Simulation summary

| compound | system | functional | remark | core-level Mo 3d5/2 binding energy (from the Fermi level, calibrated to one measured line) [eV] | core-level Mo 3d5/2 binding-energy shift (relative to the substrate's own line) [eV] |
|---|---|---|---|---|---|
| Mo(110) with half a monolayer of O adsorbed at three-fold hollows in a (2×1) pattern | surface Mo atom (bonded to O and 10 Mo, and to C of the adsorbate; 1.1 Å below the adsorbate-free surface's top heavy atom; one of 2 alike) beside reacted AlMe2(OiPr) (split into C4H10AlO (on Mo and O) and CH3 (on Mo)), coverage 0.89 per nm² | RPBE ΔSCF on r2SCAN+rVV10 geometries | its lab check passed, but had no case like this; other products may be lower | 227.95 | 0.06 |